Calculated properties

With a mean-field microkinetic model on optB88-vdW//rev-vdW-DF2 (worse than guessing on published processes), we obtain for thermal ALD of Pt on Pt(111) from CpPtMe3, then H₂O₂ (doses: 10 Pa for 2 s then 100 Pa for 10 s, with 5 s purges) (remark: this model missed its lab check; the precursor already loosens a ligand as it lands; the model has no sink for the precursor's carbon, so any that stays limits growth; saturation is unsure, as dense layers rebuild the surface; self-limited growth) a net Pt growth per cycle at 200 °C of 2.2 atoms/nm², a net Pt growth per cycle at 300 °C of 3.1 atoms/nm² and a net Pt growth per cycle at 400 °C of 2.4 atoms/nm².